DFT results

formula	space group	functional	result
tetragonal AuY2Zn7	P-4m2	r2SCAN	average atomic basin volume of yttrium from Bader analysis 16.7 Å³; average atomic basin volume of gold from Bader analysis 24.9 Å³; average atomic basin volume of zinc from Bader analysis 17.4 Å³
cubic AgHf4Te8	F-43m	r2SCAN+rVV10	wavelength of the dip in reflectivity 400 nm; reflectance R(λ_dip) 25 %
monoclinic S2Se2SiSr2	P2_1/m	r2SCAN+rVV10	average net Bader charge per Sr atom 1.56 e; average net Bader charge per Si atom 2.50 e; average net Bader charge per Se atom -1.35 e; average net Bader charge per S atom -1.45 e
MnZrF6	R-3	HSE06	theoretical Eg (direct) 5.94 eV
K3NdAs2S8	C2/c	r2SCAN+rVV10	3p-projected electron count per S site in the occupied bands 4.7; band center ε_3p − E_VBM of occupied S states -1.85 eV
BaZr2Bi2	I4/mmm	r2SCAN+rVV10	absolute local spin moment on Zr including SOC 0.42 μB
orthorhombic AlRhZr2	Amm2	r2SCAN	DOS(EF) 0.70 per eV per atom
Sr2IrZn	R3m	r2SCAN+rVV10	ωp 3.87 eV; √⟨v_F²⟩ 4.57 ×10⁵ m/s; λ × ρ0 16.7 ×10⁻¹⁶ Ω m²; minimum plasma energy ħω_p 3.80 eV; ωp,max 3.90 eV; ρλ product along the best axis 16.3 ×10⁻¹⁶ Ω m²
monoclinic Br12Ca5Pb	C2/m	r2SCAN+rVV10	6s-projected electron count per Pb site in the occupied bands 2.0; band center ε_6s − E_VBM of occupied Pb states -6.21 eV; 6p-projected electron count per Pb site in the occupied bands 1.4; 4p-projected electron count per Br site in the occupied bands 5.7; band center ε_4p − E_VBM of occupied Br states -1.61 eV
hexagonal C2GaSnTi4	P-6m2	r2SCAN	dNN(Ti–C) 2.12 angstrom; dNN(Ti–Ga) 2.82 angstrom; dNN(Ti–Sn) 2.95 angstrom
tetragonal BaO4ScSr	I4mm	r2SCAN	theoretical bandgap energy 0.00 eV
Ti4ZnGeC2	P-6m2	r2SCAN	reflectance (λ = 450 nm) 47 %; reflectance (λ = 550 nm) 47 %; reflectance (λ = 633 nm) 53 %; reflectance (λ = 650 nm) 54 %
orthorhombic Ba2CoF6	Cmce	r2SCAN+U	elastic modulus c11 136 GPa; elastic modulus c12 33.9 GPa; elastic modulus c13 31.9 GPa; elastic modulus c22 110 GPa; elastic modulus c23 57.3 GPa; elastic modulus c33 113 GPa
cubic cesium platinum iodide	Fm-3m	r2SCAN+rVV10 shifted to the HSE06 gap	zero-frequency electronic refractive index 2.40; electronic contribution to the dielectric constant 5.76; n(589 nm) 3.09; E_onset (direct absorption, α = 1/μm) 1.82 eV; theoretical excess of the optical onset over the energy gap 0.67 eV; E_onset (direct absorption, α = 10/μm) 2.11 eV
rhombohedral AuLiO6Sr3	R-3c	r2SCAN + spin-orbit coupling	spin splitting of the valence band 0.00 meV; spin-splitting coefficient αVB 0.00 eV Å; spin splitting of the conduction band 0.00 meV; linear spin-splitting coefficient of the conduction band 0.00 eV Å
monoclinic CrF5Na2	C2/c	r2SCAN+U	theoretical bandgap energy 3.18 eV
orthorhombic Al4NiPtY2	Amm2	r2SCAN	L* (CIELAB colour) 78; a* 1; colour coordinate b* 2; CIE 1976 a,b chroma 2
orthorhombic As3CaNi5	Cmcm	r2SCAN	ωp 2.45 eV; √⟨v_F²⟩ 2.65 ×10⁵ m/s; λ × ρ0 23.9 ×10⁻¹⁶ Ω m²; minimum plasma energy ħω_p 2.03 eV; ωp,max 2.91 eV; ρλ product along the best axis 18.4 ×10⁻¹⁶ Ω m²
FeSb2Se4	C2/m	r2SCAN+rVV10	band center ε_4p − E_VBM of occupied Se states -3.40 eV
tetragonal BaGeIr2P	I4mm	r2SCAN	DOS(EF) 0.36 per eV per atom
WPd2Ag	P4/mmm	r2SCAN	dNN(W–Pd) 2.73 angstrom; smallest silver–silver separation d_min 2.79 angstrom
monoclinic GeN2Sr	C2/c	r2SCAN	density-of-states mass of conduction electrons 0.54 m_e; electron effective density of states (Nc) at room temperature 9.9e+18 cm^-3; energy separation to the next conduction band 0.29 eV; hole effective mass 3.3 m_e; hole density-of-states effective mass 9.4 m_e; effective density of states in the valence band at room temperature 7.3e+20 cm^-3
orthorhombic AgSY2	Cmcm	r2SCAN	ωp 3.31 eV; √⟨v_F²⟩ 4.39 ×10⁵ m/s; λ × ρ0 21.3 ×10⁻¹⁶ Ω m²; minimum plasma energy ħω_p 1.93 eV; ωp,max 3.85 eV; ρλ product along the best axis 15.8 ×10⁻¹⁶ Ω m²
BeSnCl4	Pmn21	HSE06	theoretical bandgap energy 3.94 eV
monoclinic Ba3Cu2Er2O10Pt	C2/m	r2SCAN	volume 14.2 Å3/atom
orthorhombic Ba3Cr2O9Ta	Ama2	r2SCAN+U	average net Bader charge per Ba atom 1.60 e; average net Bader charge per Cr atom 1.94 e; average net Bader charge per Ta atom 2.96 e; average net Bader charge per O atom -1.29 e
Cs3VO3Se	P21/m	r2SCAN+rVV10	shear modulus of elasticity 13.6 GPa; modulus of elasticity in tension 34.6 GPa; Poisson coefficient 0.28; calculated density 4.56 g cm⁻³; B 24.9 GPa; universal elastic anisotropy (AU) 0.29
Y2RuAl	P4/mmm	r2SCAN	ε2^inter(0.5 eV) 16; ε2^inter(0.75 eV) 19; ε2^inter(1 eV) 16; ε2^inter(1.25 eV) 13; ε2^inter(1.5 eV) 18; ε2^inter(2 eV) 20
orthorhombic GaPSr	Pnma	r2SCAN	elastic modulus c44 30.1 GPa; elastic modulus c55 34.0 GPa; elastic modulus c66 43.0 GPa
olivine FeMnO4Si	-	HSE06	theoretical bandgap energy 3.29 eV
rhombohedral Br6InRb2Sc	R-3	r2SCAN+rVV10 shifted to the HSE06 gap	E_onset (direct absorption, α = 1/μm) 3.18 eV; theoretical excess of the optical onset over the energy gap 0.02 eV; E_onset (direct absorption, α = 10/μm) 3.37 eV; optical absorption coefficient for vertical transitions at a wavelength of 589 nm 0.00 per μm; η_max of an ideal 0.5 μm thick solar cell (direct transitions only) 2.8 %
cubic Co6CuY12	Im-3	r2SCAN	principal component of the electric field gradient at the yttrium site -4.75 ×10²¹ V/m²; quadrupole asymmetry parameter for yttrium 0.18; principal component of the electric field gradient at the cobalt site 5.30 ×10²¹ V/m²; quadrupole asymmetry parameter for cobalt 0.78; magnitude of CQ(Co) 53.8 MHz; highest-frequency Co NQR line 10.8 MHz